First-principles data

| Crystal | System | Functional | Remark | Thermodynamic charge-state transition energy (+2/+1) measured from the valence band top of 4H-SiC [eV] | Thermodynamic charge-state transition energy (+1/0) measured from the valence band top of 4H-SiC [eV] | Thermodynamic charge-state transition energy (0/-1) measured from the valence band top of 4H-SiC [eV] | Thermodynamic charge-state transition energy (-1/-2) measured from the valence band top of 4H-SiC [eV] |
|---|---|---|---|---|---|---|---|
| V_C near the interface of SiO2 on the polar faces of 4H-SiC, model 3 | 3.8 Å deep in 4H-SiC from interface 1, SiO2 on the (0001) Si face, 4-fold Si-coordinated site | r²SCAN | one site in one model; the same calculation in HSE06 missed its lab check | 0.86 | 1.14 | 2.20 | 2.35 |